DFT results

Formula	Case	Functional	Remark	Stable charge state at the VBM of GaAs [e]	Thermodynamically stable charge state at E_F = E_CBM in GaAs [e]
As on Ga's site near the interface of Al2O3 on As-terminated GaAs(001)	5.2 Å into the GaAs from interface 2, the lower As-terminated (001) face of GaAs against Al2O3, at a site bonded to 4 As	TASK	one site in one model; shallow levels aren't counted	2	0.00
arsenic dangling bond with three Ga neighbours plus an added Cl atom, near the interface of a HfO2 on GaAs(110) stack	1.1 Å into the GaAs from interface 2, the lower (110) face of GaAs against HfO2	TASK	one site in one model; shallow levels aren't counted; a lower structure may be missing; the passivant doesn't stay bonded at the defect; the defect moves or rebonds away from this site; its depth differs with its charge	-1	-2